Simulation summary

ZnAl5 (P6_3/mmc, no. 194) was studied in r²SCAN, where its Q_LSP (−ε′/ε″) at 633 nm equals 2.52, its reflectivity at 633 nm equals 91 %, its difference in reflectivity between polarization directions at a wavelength of 633 nm equals 2 points, its imaginary part of the interband dielectric function averaged over 800–2500 nm equals 145.7, its volume-normalized absorption cross-section of a small spherical particle in water, averaged over λ = 700–1350 nm equals 0.6 μm² per μm³ and its volume-normalized absorption cross-section of a small spherical particle in water, averaged over λ = 400–700 nm equals 2.6 μm² per μm³.